Simulation summary

[AMSET without the carriers' screening of phonons (r²SCAN's bands fitted to HSE06's, with spin-orbit coupling)] ZrSnSe4 [Imm2]: electron mobility at 900 K (AMSET) = 9 cm2/V·s, AMSET power factor at 900 K and optimal electron doping = 27.4 μW/(cm K²), AMSET thermopower at n = 10¹⁹ cm⁻³ and T = 900 K = -531 uV/K, maximum figure of merit zT under electron doping at 900 K using an assumed lattice thermal conductivity = 1.33, AMSET electron mobility along the second-best axis at 900 K = 1 cm2/V·s, polar optical phonon scattering rate of electrons in the pure crystal at 900 K = 311.2 per ps